Q: What does HSE give for an interstitial C atom (C_i) in Si (charge +1, spin 1/2, about C2v symmetry, nucleus: Si with 4 Si at 2.29 to 2.36 Å, 3.39 Å from the atom with the most spin, mean of 2 alike)?
A: The net spin within the atom's Voronoi cell is 0.041 electrons, the integrated s spin density inside the atomic PAW sphere is 0.004 electrons, the spin-up minus spin-down p occupation in the atom's PAW sphere is 0.018 electrons and the d-orbital spin population in the atom's PAW sphere is 0.001 electrons.